DFT results

Formula  Case  Functional  Remark  Principal component of A(¹⁷O) with the smallest absolute value [MHz]  ¹⁷O A-tensor eigenvalue of intermediate magnitude [MHz]  ¹⁷O A-tensor eigenvalue of largest magnitude [MHz]  Core correction A_1c to the ¹⁷O Fermi-contact hyperfine coupling [MHz]
m-HfO2  O_{i} center, charge -1, spin 1/2, about C1 symmetry, nucleus: O with 3 Hf at 2.04 to 2.14 Å, 2.51 Å from the atom with the most spin  DFT-HSE06  this charge is never the stable one  -2.60  -2.67  -20.4  4.71
alpha-Al2O3  H_{i}-Mg_{Al} pair, charge +2, spin 1, about C1 symmetry, nucleus: O with 4 Al at 1.87 to 2.02 Å, 2.48 Å from the atom with the most spin  DFT-HSE06  -  1.60  1.64  -32.6  9.44